| Compound | System | Method | Remark | Solution energy at the transition state of the lowest-barrier hop (bulk Zr reference) [eV] |
|---|---|---|---|---|
| Zr atom inserted into amorphous Ti₄₂C₁₇N₄₁ | starting positions at the largest voids, after relaxation, mean over sites | RPBE on r2SCAN geometries | the same calculation in r2SCAN missed its lab check; a learned potential made the glass; other atoms move most in some hops; single hops understate the barrier to diffusion | -0.34 |